First-principles data

r²SCAN gives ZrTaMo2 in Imm2 a mean Zr Bader volume of 14.1 Å^3, a mean Ta Bader volume of 17.9 Å^3 and a mean Mo Bader volume of 19.2 Å^3.
r²SCAN gives SrHgPb in P63mc a bare intraband plasma frequency ħω_p of 1.88 eV, a minimum unscreened plasma energy over polarizations of 1.64 eV, a lowest plasmon frequency of 9.68 eV, a solar absorptance of an opaque sample of 42 %, a visible transmittance T_vis at a film thickness of 10 nm of 14 % and a width of the photon-energy range with hyperbolic dispersion of 0.00 eV.
r²SCAN gives AgPd2F5 in C2/m an E_above_hull of 56 meV atom⁻¹, a cohesive energy Ec of 3.24 eV/atom and a density of 6.03 g/cm³.
r2SCAN+rVV10 gives C16H14N4O in P21 a mh* (⊥ bc plane) of 15 mₑ.
r2SCAN+rVV10 gives Rb4Sm3PuS8 in R-3m an E_above_hull of 0.0 meV atom⁻¹, a density of 4.76 g/cm³ and a M_tot (excl. 4f) of 5 μB per formula unit.
r2SCAN+rVV10 gives AgPSe3 in P21/c a distance between the nearest phosphorus and selenium atoms of 2.18 Å and a distance between the nearest silver and selenium atoms of 2.62 Å.
r2SCAN+rVV10 shifted to the HSE06 gap predicts that C10H18N2O6Zn2 in P21/c has a n(0) of 1.65, an ε_inf of 2.73, a refractive index n (λ = 589 nm) of 1.67, an optical anisotropy Δn in the long-wavelength limit of 0.094, a refractive-index anisotropy at 589 nm of 0.098 and a constringence of 62.
r2SCAN+rVV10 gives LaO in Fddd an atomic volume of 25 Å^3/atom.